Computed values

AlEt3 adsorbed on hydroxylated hexagonal La2O3(0001), with 10.0 OH per nm², coverage 0.83 per nm², intact; rev-vdW-DF2//r²SCAN+rVV10 (remark: not checked against measurements; one of several forms of this termination; counts from the monomer, though the vapour can be largely dimers; the surface is metastable, as it has a lower form); E_ads (negative for stable adsorption) -2.12 eV
HI adsorbed on amorphous SiO2 with 4.1 OH per nm², coverage 0.69 per nm², intact; RPBE-D3//r²SCAN+rVV10 (remark: the same calculation in r2SCAN+rVV10 missed its lab check; one small patch, and a learned potential made the glass; the surface is metastable, as it has a lower form); E_ads (negative for stable adsorption) -0.43 eV
BuOH adsorbed on β-Si3N4(0001) with 6.0 F and 6.0 NH per nm², coverage 0.67 per nm², intact; RPBE-D3//r²SCAN+rVV10 (remark: not checked against measurements); E_ads (negative for stable adsorption) -0.58 eV
AlHBr2 adsorbate on Al3Ti(110), Al-terminated; r²SCAN+rVV10//rev-vdW-DF2 (remark: the same calculation in rev-vdW-DF2 missed its lab check); adsorption energy (negative values indicate binding) -2.28 eV; formation energy referenced to solid Al and gas-phase HBr and H2 -3.95 eV
Mo(CO)6/Si(111):H, with each top-layer Si bonded to a single H, coverage 0.87 per nm², intact; RPA+rSE@PBEsol//r²SCAN+rVV10 (remark: not checked against measurements); E_ads (negative for stable adsorption) -0.29 eV
BuSH adsorbed on bare Cu2O(111), coverage 0.81 per nm², intact; RPBE-D3//r²SCAN+rVV10 (remark: not checked against measurements); E_ads (negative for stable adsorption) -1.96 eV
Hf(NEtMe)4 adsorbed on a free monolayer of h-BN, coverage 0.74 per nm², intact; r²SCAN+rVV10 (remark: not checked against measurements); E_ads (negative for stable adsorption) -0.74 eV
WOF4 adsorbed on Si-terminated tetragonal WSi2(112); optB88-vdW//rev-vdW-DF2 (remark: the same calculation in rev-vdW-DF2 missed its lab check); adsorption energy (negative values indicate binding) -0.69 eV; energy of formation from W(s), HF(g), H2O(g) and H2(g) -3.20 eV
CO/α-MoO3(010) adsorption system, bare surface, coverage 0.77 per nm², intact; rev-vdW-DF2//r²SCAN+rVV10 (remark: electrons probably enter the slab's conduction band, so it's sensitive to the cell and method; at best metastable, as a reacted form is lower in r2SCAN+rVV10; a bond of the surface opens); E_ads (negative for stable adsorption) -0.23 eV
PH3/monoclinic ZrO2(-111) adsorption system, bare surface, coverage 0.75 per nm², intact; rev-vdW-DF2//r²SCAN+rVV10 (remark: not checked against measurements); E_ads (negative for stable adsorption) -0.63 eV
AsH3/chlorinated m-HfO2(-111) with 2.3 terminal + 6.9 bridging Cl nm⁻², coverage 0.76 per nm², intact; ωB97M-V//r²SCAN+rVV10 (remark: not checked against measurements); E_ads (negative for stable adsorption) -0.27 eV
HfCl4 adsorbed on the clean NiSi(010) surface, indexed in the Pnma setting with b shortest, coverage 0.89 per nm², intact; r²SCAN+rVV10 (remark: not checked against measurements; the thin slab distorts; the surface is metastable, as it has a lower form); E_ads (negative for stable adsorption) -2.07 eV
SiMe3Cl adsorbed on a free monolayer of MoS2, coverage 0.72 per nm², intact; RPA+rSE@PBEsol//r²SCAN+rVV10 (remark: not checked against measurements); E_ads (negative for stable adsorption) -0.36 eV
CH3CH(CH3)CHC(CH3)CH3* on Ru(10-11); RPBE//rev-vdW-DF2 (remark: the same calculation in rev-vdW-DF2 missed its lab check); adsorption energy (negative values indicate binding) 0.37 eV; formation energy with CH4(g) and H2(g) as reference states 6.35 eV
H2S adsorbed on GaAs(110) carrying a single OH on every top-layer Ga and a single H on every top-layer As, coverage 0.74 per nm², intact; r²SCAN+rVV10 (remark: not checked against measurements; the surface is metastable, as it has a lower form; at best metastable, as a reacted form is lower in r2SCAN+rVV10); E_ads (negative for stable adsorption) -0.43 eV
Hf(OiPr)4 adsorbed on TiN(111), with a full layer of NH in the places of the next N, coverage 0.68 per nm², intact; rev-vdW-DF2 (remark: not checked against measurements; an idealized termination; counts from the monomer, though the vapour can be largely dimers); E_ads (negative for stable adsorption) -1.15 eV
TiBr4 adsorbed on bare Mo(110), coverage 0.89 per nm², intact; rev-vdW-DF2 (remark: the same calculation in r2SCAN+rVV10 missed its lab check; partly dissociated, with a bond stretched by over 18%; at best metastable, as a reacted form is lower in r2SCAN+rVV10); E_ads (negative for stable adsorption) -4.37 eV
SiMe2(NMe2)2 adsorbed on Si0.5Ge0.5(100)-(2×1), with one H on each dimer atom, coverage 0.82 per nm², intact; r²SCAN+rVV10 (remark: not checked against measurements; one random arrangement of the alloy); E_ads (negative for stable adsorption) -0.54 eV
Al(NMe2)3 adsorbed on bare W(110), coverage 0.88 per nm², intact; vdW-DF2 (remark: the same calculation in r2SCAN+rVV10 missed its lab check; counts from the monomer, though the vapour can be largely dimers); E_ads (negative for stable adsorption) -1.95 eV
HBr adsorbed on the hydroxylated (010) surface of β-Ga2O3 bearing 5.8 terminal OH/nm² and 5.8 bridging OH/nm², coverage 0.73 per nm², intact; ωB97M-V//r²SCAN+rVV10 (remark: not checked against measurements; at best metastable, as a reacted form is lower in r2SCAN+rVV10); E_ads (negative for stable adsorption) -0.36 eV
SiMe3(NHSiMe3) adsorbed on bare Ir(111), coverage 0.98 per nm², intact; vdW-DF2 (remark: the same calculation in r2SCAN+rVV10 missed its lab check; at best metastable, as a reacted form is lower in r2SCAN+rVV10); E_ads (negative for stable adsorption) -0.68 eV
Si(OEt)4 adsorbed on Ge(100)-(2×1), with one H on each dimer atom, coverage 0.78 per nm², intact; r²SCAN+rVV10 (remark: not checked against measurements); E_ads (negative for stable adsorption) -0.57 eV
EtI adsorbed on bare θ-TaN(0001), ending in Ta, coverage 1.12 per nm², intact; r²SCAN+rVV10 (remark: this method missed its lab check; the surface is metastable, as it has a lower form; at best metastable, as a reacted form is lower in r2SCAN+rVV10); E_ads (negative for stable adsorption) -2.01 eV
SiI3CH2CHCH2* on Si-terminated PtSi(011) (setting with b < a < c); r²SCAN+rVV10//rev-vdW-DF2 (remark: the same calculation in rev-vdW-DF2 missed its lab check); adsorption energy (negative values indicate binding) -2.38 eV; formation energy ΔEf with respect to gaseous CH4, SiH4, HI and H2 -1.31 eV